SnGe5Si2 in Amm2 | vdW-DF2 | heat of formation: 0.08 eV per atom
Al4ZrSiO10 in Amm2 | r²SCAN+D3(BJ) | average ε∞: 3.216 | mean long-wavelength refractive index: 1.793